Q: What does r²SCAN give for TlVO3·H2O (P21)?
A: The enthalpy of formation is -1.7 eV per atom.

Q: What does r²SCAN give for HoScCF2 (P3m1)?
A: The enthalpy of formation is -2.7 eV per atom.

Q: What does r²SCAN give for YNiGa (Pnma)?
A: The enthalpy of formation is -0.7 eV per atom.

Q: What does r²SCAN give for tetragonal Te4Zr5 (I4/m, no. 87)?
A: The enthalpy of formation is -1.0 eV per atom.

Task: estimate the r²SCAN result for monoclinic HLi5O3 (P2_1/m, no. 11).
Answer: enthalpy of formation -1.8 eV per atom

Q: What does GGA-PBEsol give for tetragonal Co3Lu2Si5 (P4/mnc, no. 128)?
A: The enthalpy of formation is -0.8 eV per atom.

Q: What does r2SCAN+rVV10 give for SrLu2O4 (Pnma)?
A: The enthalpy of formation is -3.7 eV per atom.

Q: What does r²SCAN give for tetragonal O8SrTe3 (P4_2/m, no. 84)?
A: The enthalpy of formation is -1.5 eV per atom.

Task: estimate the r2SCAN+rVV10 result for cubic K3Sb (Fm-3m).
Answer: enthalpy of formation -0.5 eV per atom
Experimentally, K3Sb (hexagonal DO18, P63/mmc) has a formation enthalpy of -188 kJ/mol, or -0.487 eV/atom (298 K).

Task: estimate the r²SCAN result for CePtGa2 (Cmcm).
Answer: enthalpy of formation -0.9 eV per atom

Q: What does GGA-PBE give for tetragonal IrSr2 (I4/mcm, no. 140)?
A: The enthalpy of formation is -0.1 eV per atom.

Q: What does r²SCAN give for LaPtCuSn2 (P4/nmm)?
A: The enthalpy of formation is -0.7 eV per atom.

Task: estimate the r²SCAN result for hexagonal CoSnU (P-62m, no. 189).
Answer: enthalpy of formation -0.2 eV per atom

Task: estimate the r2SCAN+rVV10 result for tetragonal IrLa2Si (I4/mmm, no. 139) (spin-restricted).
Answer: enthalpy of formation -0.5 eV per atom

Q: What does r2SCAN+rVV10 give for cubic C3CsFeN3 (Fm-3m, no. 225)?
A: The enthalpy of formation is -0.2 eV per atom.

Task: estimate the r2SCAN+rVV10 result for rhombohedral PTlZr2 (R-3m, no. 166).
Answer: enthalpy of formation -0.9 eV per atom

Q: What does r²SCAN give for trigonal Al5Sr4 (P-3m1, no. 164)?
A: The enthalpy of formation is -0.2 eV per atom.

Task: estimate the r2SCAN+D4 result for hexagonal ZrS2 (zirconium disulfide) (P6_3mc, no. 186).
Answer: enthalpy of formation -1.8 eV per atom
When ZrS2 (P-3m1) is measured, the formation enthalpy is -135.3 kcal/mol (298 K).

Q: What does r²SCAN give for YTh3O4Te4 (P4mm) (no spin)?
A: The enthalpy of formation is -2.8 eV per atom.

Task: estimate the r²SCAN result for TmNi2In (Pmma).
Answer: enthalpy of formation -0.5 eV per atom

Q: What does HSE give for Na3ScBr6 (P21/c)?
A: The enthalpy of formation is -1.8 eV per atom.

Q: What does r²SCAN give for cubic Al4ThU (F-43m, no. 216)?
A: The enthalpy of formation is -0.4 eV per atom.

Task: estimate the r2SCAN+U result for trigonal MnO6PbSb (P312, no. 149).
Answer: enthalpy of formation -1.6 eV per atom

Q: What does r2SCAN+rVV10 give for Na5AuO2Se (P4/mmm)?
A: The enthalpy of formation is -1.2 eV per atom.

Q: What does GGA-PBEsol give for monoclinic AgS6ScSn2 (C2/m, no. 12)?
A: The enthalpy of formation is -0.7 eV per atom.

Task: estimate the r²SCAN result for orthorhombic H2Pt6Rh9Ti3 (C222, no. 21).
Answer: enthalpy of formation -0.5 eV per atom

Q: What does r²SCAN give for tetragonal F11Pb2Rb3 (I4/mmm, no. 139)?
A: The enthalpy of formation is -2.5 eV per atom.

Q: What does r²SCAN give for orthorhombic Bi2CsF7 (Cmmm, no. 65)?
A: The enthalpy of formation is -2.7 eV per atom.

Q: What does r²SCAN give for tetragonal BaSrTi2O6 (BST50) (I4mm, no. 107)?
A: The enthalpy of formation is -3.4 eV per atom.

Task: estimate the r²SCAN result for tetragonal SbTe2Ti5 (I4/mcm, no. 140).
Answer: enthalpy of formation -0.5 eV per atom

Q: What does r2SCAN+rVV10 give for tetragonal CsPb2Br5 (I4/mcm)?
A: The enthalpy of formation is -1.3 eV per atom.

Task: estimate the r2SCAN+rVV10 result for defect chalcopyrite cadmium gallium telluride.
Answer: enthalpy of formation -0.4 eV per atom